Calculated properties

- chalcopyrite ZnGeSb2 (I-42d, no. 122): DFT (LDA) (remark: doubtful: it includes the strain energy of another functional's geometry) energy of formation 0.03 eV per atom
- Ba2Mn2CoNiP4 (C222, no. 21): DFT (r2SCAN) energy of formation -0.85 eV per atom